Calculated properties

Task: estimate the r²SCAN+U result for CdO4V2 in I4_1/a.
Answer: calculated V(∂Eg^dir/∂V) 0.64 eV, relative change in magnetic moment per unit volumetric strain, (dM/M)/(dV/V) 0.19 and inverse volume compressibility 173 GPa

Q: What does r²SCAN give for Cd3Cs4F12Na in Im-3m?
A: The Cs 5p orbital occupancy per atom is 5.9, the mean energy of the filled cesium 5p states measured from the Fermi level is -4.83 eV, the Cd 4d orbital occupancy per atom is 9.9, the mean energy of the filled cadmium 4d states measured from the Fermi level is -5.40 eV, the F 2p orbital occupancy per atom is 5.8 and the mean energy of the filled fluorine 2p states measured from the Fermi level is -1.54 eV.

Q: What does r²SCAN give for Zr3Mn4Si4 in Immm?
A: The average volume per atom is 15.6 Å³/atom.

Task: estimate the r²SCAN result for SrAg2Sn2 in I4/mmm.
Answer: absorptive part of the interband relative permittivity at 0.5 eV 21, absorptive part of the interband relative permittivity at 0.75 eV 16, absorptive part of the interband relative permittivity at 1 eV 10, absorptive part of the interband relative permittivity at 1.25 eV 8.9, absorptive part of the interband relative permittivity at 1.5 eV 7.6 and absorptive part of the interband relative permittivity at 2 eV 10